1. Sr2Hf6N9 in P-31m: r2SCAN cell volume per atom 13.9 Å³/atom
2. hexagonal Laves phase YRu$_{2}$, (10$\bar{1}$2) facet: r2SCAN surface energy per unit area 1.96 J/m²
3. potassium sodium bismuth sulfide (KNaBiS$_{2}$) in P$\bar{1}$: r2SCAN+rVV10 K$_{0}$ 19 GPa
4. BaSb2P in C2/m: r2SCAN+rVV10 crystallographic density D$_{x}$ 5.41 g/cc, energy relative to the most stable decomposition products 106 meV per atom, atomization energy per atom 3.48 eV atom⁻¹, density of states at the Fermi level 0.13 per eV per atom
5. Ca4P2O in I4/mmm: r2SCAN+rVV10 cell volume per atom 21.4 Å³/atom
6. TiSn$_{2}$ intermetallic in P6$_{2}$22, (11$\bar{2}$0) facet: r2SCAN WF 4.12 eV
7. Li13Ag3Co16C64O64 in R3m: HSE06 calculated E$_{g}$^SOC 3.08 eV
8. Sc$_{3}$FeCo$_{8}$ intermetallic in R3m: r2SCAN maximum magnetic moment on an individual atom 3.19 μB, magnetisation μ$_{0M}$ 0.98 T, spin polarization ratio at the Fermi energy (absolute value) 66 %, energy change from FM to the most stable non-FM ordering 34 meV per magnetic atom